First-principles data

A Mg atom occupying a Nb lattice site in NbAl3 (niobium trialuminide) (I4/mmm) was studied in r2SCAN meta-GGA, where its Mg Bader charge equals 1.58 e, its Mg magnetic moment equals 0 Bohr magnetons, its defect relaxation volume equals 5.7 Å3 and its minimum Mg-Al distance equals 2.76 Å. Within r2SCAN+rVV10, polar orthorhombic (Pca21) Hf0.5Zr0.5O2 with Ga on 12.5% of the cation sites and compensating vacancies on 3.12% of the O sites ((001) film at 0% biaxial strain, one quasi-random Hf14Zr14Ga4O62 cell, uniform polarization reversal with oxygen crossing the cation planes, through Pbcm) (remark: includes an atom's hop to another site) is found to have a mean anion displacement between the two polarization states, relative to the cations of 0.813 Å and an average effective charge carried by an anion during switching of -2.01 e. Within HSE06 hybrid DFT, an added N atom (bonded to 1 N at 1.08 Å and 1 Al at 2.05 Å with an angle of 171°; 0.4 Å into the amorphous Al2O3 from the interface) at an O vacancy with 2 N in place of 2 O beside it (charge +6; 0.1 Å into the amorphous Al2O3 from the interface) in a stack of bilayer of a-Al2O3 on top of a-InGaZnO4 (remark: one small model of the interface; includes a wider rearrangement of the stack; an unsure alignment; atoms move off their sites) is found to have an IAO atomic charge of nitrogen in the electronic ground state of 0.09 e. Within r2SCAN meta-GGA, the F interstitial complexed with a B atom occupying a C lattice site in 4H-silicon carbide (P63mc) (4H polytype, charge +4, Cs symmetry, atom: the defect's F, with 2 Si as neighbours) is found to have an on-site IFC along the stiffest principal axis (rest of the lattice fixed) of 15.1 eV/Å², an intermediate principal value of the onsite force-constant tensor Φ_ii (all other atoms clamped) of 5.15 eV/Å² and a minimum principal value of the onsite force-constant tensor Φ_ii (all other atoms clamped) of 4.66 eV/Å². the aqueous cleavage of the Si-Cl bond of Si(SiH3)3-Cl (a cluster model of silicon after a halogen's etch) by HF2⁻ (1 further explicit water, etchant at 1 mol/L, associative path) was studied in LC-ωPBE-D3(BJ)/SMD//B3LYP-D4 (remark: this method missed its lab check; with so few waters the barrier may be far off), where its overall free-energy barrier ΔG‡ (25 °C, largest climb from the reactants or any earlier minimum) equals 26.0 kJ mol⁻¹ and its log10 of the pseudo-first-order Eyring rate constant per bond in s⁻¹ at 25 °C and 1 mol/L etchant equals 8.2. adsorbed Al(C2H5)2I on the Al-terminated γ-TiAl(110) surface was studied in detailed balance with unit sticking on r2SCAN+rVV10//rev-vdW-DF2 (remark: the same calculation in rev-vdW-DF2 missed its lab check on binding energies; some starts fell apart, so it may be short-lived; the slab's lower magnetic state isn't used), where its desorption rate constant at 200 °C, log10(k/s⁻¹) equals 1.3. Substitutional Sn complexed with substitutional Au in diamond cubic silicon (net spin 2 μB at charge +1 and 1 μB at charge 0) was studied in r2SCAN meta-GGA (remark: the spin is unsure; a lower electronic state was found; such barriers missed their lab check, and real ones can be far lower), where its Marcus electron-capture barrier, q = +1 equals 0.59 eV and its hole capture barrier from Marcus theory (initial charge state 0) equals 0.01 eV. Within transition-state theory on RPBE with r2SCAN+rVV10's prefactor, a single Pt adatom on bare TiC(100) (remark: the same calculation in r2SCAN+rVV10 missed its lab check on barriers) is found to have a rate constant k_hop(25 °C) per path, easiest direction of 49000 s⁻¹, a rate constant k_hop(100 °C) per path, easiest direction of 1.2e+06 s⁻¹, a rate constant k_hop(250 °C) per path, easiest direction of 4.7e+07 s⁻¹ and a rate constant k_hop(400 °C) per path, easiest direction of 3.6e+08 s⁻¹. A C atom (in a molecule with no bond to the surface; bonded to H and 2 C; one of 6 alike) of intact adsorbed benzene on bare Cu(111) (coverage 1.14 per nm²) was studied in PBEsol ΔSCF on r2SCAN+rVV10 geometries (remark: its lab check passed, but had no case like this; a charge-transfer final state, so the main line may lie higher), where its C 1s binding energy (referenced to the Fermi level, calibrated to one measured line) equals 284.43 eV. An ordered monolayer of the sulfonic acid C18H38O3S (R-SO3H → RSO3* + ½ H2, R = octadecyl) on clean tantalum (110) surface (5.21 molecules per nm², 2 per cell) was studied in r2SCAN+rVV10 on rev-vdW-DF2 geometries (remark: this kind of calculation missed its lab check; such changes were mostly too negative), where its work-function modification Δϕ due to the coating equals -3.32 eV. Within rev-vdW-DF2, an ordered monolayer of the thiol C6H6S (R-SH → RS* + ½ H2, R = phenyl) on bare W(110) (remark: not checked against measurements; a small difference, which magnifies errors; at one density or more, a ring has leant over, and binds through its carbons) is found to have an incremental reaction energy per added molecule (3.54 → 4.04 nm⁻², negative if exothermic) of -2.6 eV and an incremental reaction energy per added molecule (4.04 → 4.72 nm⁻², negative if exothermic) of -2.3 eV. Within RPBE//rev-vdW-DF2, the elementary step SiH2I2* → SiH2I* + I* on NiSi(111) (Ni/Si termination) precovered with 1.9 ethylcyclopentadienyl (EtCp) per nm² (1.54 nm² cell) (remark: not checked against measurements) is found to have a reaction energy with each species adsorbed separately of -1.66 eV. The reaction O-H* + O-InCl2* → (O)2InCl* + HCl (later ligand exchange; following O-H* + InCl3 → O-InCl2* + HCl; the grafted In is bonded to one O and one OH of the surface) on bixbyite In2O3(111) with a bridging hydroxyl coverage of 3.4 OH/nm² (1.78 nm² cell) was studied in transition-state theory on RPBE//r2SCAN+rVV10 (remark: r2SCAN+rVV10 missed its lab check on barriers), where its log₁₀ of the first-order rate constant for barrier crossing at 100 °C, in s⁻¹ equals -16.7, its log₁₀ of the first-order rate constant for barrier crossing at 200 °C, in s⁻¹ equals -10.3, its log₁₀ of the first-order rate constant for barrier crossing at 300 °C, in s⁻¹ equals -6.2 and its log₁₀ of the first-order rate constant for barrier crossing at 400 °C, in s⁻¹ equals -3.3. Within (RPA+rSE)@PBEsol//r2SCAN+rVV10, the reaction O(surface) + H2S(g) → S(surface) + H2O(g) on initially bare α-Al2O3(0001), after replacing 5.1 O per nm² by S (1.37 nm² cell) (remark: not checked against measurements; a rebuilt layer, which a real surface needn't reach) is found to have a coverage-averaged reaction energy, 0 → this coverage of 0.81 eV. Within r2SCAN+rVV10//rev-vdW-DF2, the surface step Ir(acac)3* → Ir(acac)2* + acac* on a slab of Ir(111) carrying 1.9 preadsorbed acetylacetonate per nm² (1.61 nm² cell, acac: acetylacetonate) (remark: the same calculation in rev-vdW-DF2 missed its lab check on clean surfaces' barriers; an adsorbed state may be short-lived; the barrier may be too high, as the path starts above the reactants' lowest state; DFT didn't follow the whole path) is found to have an activation energy from the adsorbed reactant of 1.55 eV. A free-standing (11-20) slab, 1 nm thick, of Al3Ni2 (P-3m1) (5 atomic layers, 300 K, current along [0001]) was studied in RPBE on rescaled r2SCAN geometries (remark: not checked against measurements), where its ballistic electrical conductance per unit transverse length equals 7.05 G₀/nm, its area-normalized ballistic conductance equals 0.537 ×10¹⁵ S/m², its ratio of ballistic conductance per cross-sectional area to that of the bulk equals 1.20 and its conductivity relative to bulk at the same constant relaxation time equals 0.939. Within TASK, a C vacancy with added H near the interface of SiO2 on the polar faces of 4H-SiC (3.8 Å into the 4H-SiC from interface 1, the Si face, (0001), of 4H-SiC against SiO2) (remark: one site in one model; a metastable level in HSE06; the same calculation in HSE06 missed its lab check) is found to have a thermodynamic transition level ε(+3/+2) relative to the 4H-SiC valence band maximum of 0.41 eV and a thermodynamic transition level ε(+2/+1) relative to the 4H-SiC valence band maximum of 0.19 eV. Within RPBE-D3(0) on r2SCAN+rVV10 geometries, single O2 molecule + free-standing graphene with an N-substituted divacancy (4 rim atoms replaced by N) (remark: r2SCAN+rVV10 missed its lab check on the few such cases measured; the gas bonds to the opening on its way, and may stay there; the molecule splits and forms again on the way; the molecule can also react with the sheet; partly strain, at r2SCAN+rVV10's lattice constant) is found to have a ΔE_TS for permeation (vs. free gas) of 2.73 eV and a permeation barrier height E(TS) − E(physisorbed) of 2.84 eV. Within optB88-vdW//rev-vdW-DF2, the reaction Ni(Me-amd)2* → Ni(CH3NC(CH3)NCH2)(Me-amd)* + H* on Al/Ni-terminated NiAl(110) precovered with 2.4 Me-amd per nm² (1.64 nm² cell, Me-amd: N,N'-dimethylacetamidinate) (remark: the same calculation in rev-vdW-DF2 missed its lab check on clean surfaces' barriers; it binds differently on the clean surface) is found to have a change in apparent activation energy relative to the clean surface, both measured from the gas phase of 1.74 eV. A F atom occupying an O lattice site complexed with an Al atom occupying a Hf lattice site in HfO2 (hafnium oxide) (Pca21) (charge -1, spin 1/2, on the O site with 3 Hf at a mean 2.10 Å, about C1 symmetry, nucleus: O with 4 Hf at 2.10 to 2.27 Å, 2.27 Å from the atom with the most spin) was studied in HSE06 hybrid DFT (remark: this charge is never the stable one; the electron may be partly the host's own), where its ¹⁷O principal hyperfine coupling constant (smallest in magnitude) equals -7.66 MHz, its ¹⁷O principal hyperfine coupling constant (middle by magnitude) equals -8.09 MHz, its oxygen-17 hyperfine interaction tensor eigenvalue farthest from zero equals -28.3 MHz and its core-polarisation term of the isotropic ¹⁷O HFCC equals 4.55 MHz. Within r2SCAN ΔSCF on HSE06 geometries, a Ga atom (bonded to 2 N at 1.89 to 1.95 Å and 2 O at 1.96 to 2.00 Å; 2.0 Å from the defect's centre; 0.8 Å into the GaN from the interface at the Ga face (0001) of GaN) at an N vacancy (charge +1; 1.3 Å into the GaN from the interface at the Ga face (0001) of GaN) in a stack of SiO2 on polar-face GaN (remark: atoms' shifts narrowly missed their lab check; one small model of the interface; atoms move off their sites) is found to have a defect-induced shift in the Ga 2p binding energy of the same atom of 0.78 eV. The reaction N-Zr(C5H5)(NH2)2* + NH3 → N-Zr(NH2)3* + CpH (co-reactant's ligand exchange; following N-H* + ZrCp(NMe2)3 → N-Zr(C5H5)(NMe2)2* + HNMe2 and then N-Zr(C5H5)(NMe2)2* + NH3 → N-Zr(C5H5)(NH2)(NMe2)* + HNMe2 and then N-Zr(C5H5)(NH2)(NMe2)* + NH3 → N-Zr(C5H5)(NH2)2* + HNMe2; the grafted Zr is bonded to one NH of the surface) on β-Si3N4(0001) functionalized with 6.0 NH2 and 6.0 NH per square nanometer (1.50 nm² cell) was studied in transition-state theory on HSE06-D3(BJ)//r2SCAN+rVV10 with a ωB97M-V cluster correction (remark: r2SCAN+rVV10 missed its lab check on barriers; a higher saddle may lie on the way), where its log10(k_f/s⁻¹) at 300 °C starting from the adsorbed pre-reaction complex equals -4.0 and its log10(k_f/s⁻¹) at 400 °C starting from the adsorbed pre-reaction complex equals -1.3. Within PBEsol on rescaled r2SCAN geometries, the V_Si–S complex in TiSi2 (titanium disilicide) (Cmcm) (the lowest of the inequivalent Si sites, S next to 8 Si and 4 Ti, including the vacancy's formation, S taken from S2 gas, removed Si referred to the pure element) (remark: not checked against measurements) is found to have an energy of solution ΔE_sol (ZPE not included) of 0.07 eV and a solution energy including r2SCAN zero-point energy of 0.10 eV. S_As at the As core of the 30° Shockley partial dislocation in AlAs (aluminum arsenide) (F-43m) (Burgers vector 1/6⟨112⟩, line along ⟨110⟩, glide plane (111), core structure: glide set, with its core atoms paired along the line, one defect per 16.1 Å of line) was studied in HSE06 on r2SCAN geometries (remark: not checked against measurements), where its most stable charge state at the dislocation core with the Fermi level at mid-gap equals -1 e and its equilibrium charge state q in the bulk for E_F = E_VBM + E_g/2 equals 1 e.